First-principles data

Co2GeSiTa2(112) surface (P2_1/m, No. 11), spin-restricted
functional: r2SCAN
γ_surf: 2.50 J m⁻²

Ga4In4Mg5Se17(121) surface (I-4, No. 82)
functional: r2SCAN+rVV10
remark: perhaps lowered by a distortion
γ_surf: 0.64 J m⁻²

Na3AlO3 (C2/m), (20-1) surface
functional: r2SCAN
γ_surf: 0.73 J m⁻²

Co2NdSi2(001) surface (I4/mmm, No. 139), another termination, nonmagnetic calculation
functional: r2SCAN
γ_surf: 1.76 J m⁻²

Mg3MnO4(100) surface (Cmmm, No. 65)
functional: r2SCAN+U
γ_surf: 0.97 J m⁻²

AlNb6Tc7(3-1-21) surface (R-3, No. 148)
functional: r2SCAN
γ_surf: 3.07 J m⁻²

As3Ge4Ir(-111) surface (P1, No. 1)
functional: r2SCAN+rVV10
remark: may be polar
γ_surf: 1.21 J m⁻²

YNi3P3 (I4/mmm), (107) surface, no spin
functional: r2SCAN
γ_surf: 1.00 J m⁻²